Compound, Space group, Case, Functional, Remark, Result
Ce2N2Se(10-11) surface, No. 164, 15.1 Å film, HSE06 hybrid DFT, -, electron affinity 1.34 eV
SrV2O5, No. 11, -, DD-r2SCANH, -, computed occupied-unoccupied gap 3.042 eV; maximum local spin moment 0.792 μ_B
RuIrCo, No. 107, "Pd_Ru center, 1 in 9", r2SCAN meta-GGA, -, "near-Fermi-level density of states (DOS, window half-width ≈ 0.4 eV) 1.114 states/eV per atom; spin polarization near the Fermi level -12.29 %; net spin magnetic moment per cell 18.75 μ_B; maximum local spin moment 1.911 μ_B"
CaTiSb2, No. 166, "Ga_Ti center, 1 in 7", GGA-PBEsol, -, "near-Fermi-level density of states (DOS, window half-width ≈ 0.4 eV) 0.468 states/eV per atom"
Cr3Mn4, No. 139, -, r2SCAN+rVV10, -, computed energy gap 0.00 eV
ordered In0.5Al0.5S, No. 46, "Sn_Al center, 1 in 8", r2SCAN meta-GGA, -, computed maximum bandgap in the neighbourhood of the Fermi energy 0.897 eV; computed occupied-unoccupied gap 0.000 eV
LiBa3SrBi3O12, R-3m, -, r2SCAN meta-GGA, doubtful, hole effective mass (harmonic mean over directions) 1.209 m₀
ordered In0.25Ga0.75P0.75As0.25, No. 38, "B_Ga center (next to 1 As and 3 P), 1 in 12", HSE06 hybrid DFT, -, substitution energy E_sub 1.63 eV
BaZn2Bi2(100) surface, No. 139, 5.0 Å film, BLYP, -, γ_surf 0.34 J m⁻²
Ti8N4O, No. 115, "Cl_N center (site 2 of 3), 1 in 8", r2SCAN meta-GGA, -, unit cell dimension a 4.258 Å; lattice parameter c 8.662 Å; mean dopant–neighbour distance over the 6 closest atoms 2.343 Å; relative change in volume per atom 4.992 %
Mg7InCu2Ga2, No. 24, far pair, MS1, -, "near-Fermi-level density of states (DOS, window half-width ≈ 0.4 eV) 0.360 states/eV per atom"
Hf2ZrPd4Si4, No. 12, "neutral Si_i center, 33-atom cell, from the pure elements", vdW-DF-cx, doubtful: it includes the strain energy of another functional's geometry, formation energy 2.84 eV
ordered Ta7W0.5Mo0.5, No. 123, -, r2SCAN meta-GGA, -, unit cell dimension a 6.568 Å; lattice parameter c 6.573 Å
Nb2VSi2, No. 127, "neutral C_i center, 30-atom cell, from the pure elements", optB88-vdW, doubtful: it includes the strain energy of another functional's geometry, formation energy -0.06 eV
IrSbAs, -, "(001) slab, about 9 Å thick (on the ordered crystal's own axes), with Bi for the outermost As", HSE12, -, computed energy gap 0.00 eV
1T-titanium disulphide, -, "Bi_S center, 1 in 18", HSE06+D3(BJ), -, computed occupied-unoccupied gap 0.000 eV
Cs2PbPdCl6, No. 225, "neutral v_Cl center, 40-atom cell", GGA-PBEsol, -, "near-Fermi-level density of states (DOS, window half-width ≈ 0.4 eV) 0.312 states/eV per atom"
Sr3PtGa3Ge2, No. 189, -, GGA-PBEsol, without LO-TO splitting, highest optical phonon frequency at Γ 187 1/cm
Ca2AlSi(010) surface, No. 38, 6.6 Å film, GGA-PBEsol, -, work function 3.38 eV
Zr2Rh2Ag, No. 127, "Hf_Zr center, 1 in 12", HSE06 hybrid DFT, -, "near-Fermi-level density of states (DOS, window half-width ≈ 0.4 eV) 0.499 states/eV per atom"
Cu2CdSiS2Se2, No. 42, -, r2SCAN meta-GGA, -, average volume per atom 20.7 Å³ per atom
Fe3Co2PtNi6, No. 156, -, MACE-MPA-0 (machine-learned potential), -, C44 67.81 GPa; Poisson's ratio (Hill) 0.311
Al3PO7, No. 160, "neutral v_Al center, 33-atom cell", PBEsol+D3, -, net spin magnetic moment per cell 3 μ_B; maximum local spin moment 0.397 μ_B
Al2In13Ga9Se24, No. 143, far pair, r2SCAN+D3(BJ), -, pair interaction energy (negative = attractive) -0.089 eV
CeMo2CSi2, No. 123, "Al_Si center, 1 in 8", GGA-PBEsol, -, substitution energy E_sub 0.78 eV
K4Cu2SbBi, No. 38, "Hg_Cu center, 1 in 8", DFT-LDA, -, computed maximum bandgap in the neighbourhood of the Fermi energy 0.385 eV; computed occupied-unoccupied gap 0.000 eV
PbSn4Se5(100) surface, No. 12, 12.2 Å film, SG4, "doubtful: the cells may differ in a second way, such as a distortion that only some of them made, so their differences needn't come from the stated change", computed Eg^dir 0.797 eV
A15 Mo3Al, No. 223, "Pd_Mo center, 1 in 24", r2SCAN-L, -, "near-Fermi-level density of states (DOS, window half-width ≈ 0.4 eV) 0.550 states/eV per atom"
InVCGe, -, atomically thin sheet, r2SCAN meta-GGA, -, unit cell dimension a 2.963 Å; mean nearest-neighbor separation 2.315 Å; z_max − z_min of the atomic positions 4.958 Å; mean In–neighbor distance (9 nearest neighbors) 2.966 Å
Pd5AuAl6(001) surface, No. 10, 19.5 Å film, GGA-PBEsol, -, "near-Fermi-level density of states (DOS, window half-width ≈ 0.2 eV) 0.322 states/eV per atom"
Cu3Sn2Bi, P63/mmc, "(10-10) surface, 10.9 Å film", GGA-PBEsol, -, computed energy gap 0.00 eV
trititanium aluminide, No. 194, "Ir_Al center, 1 in 6", r2SCAN meta-GGA, -, substitution energy E_sub 0.00 eV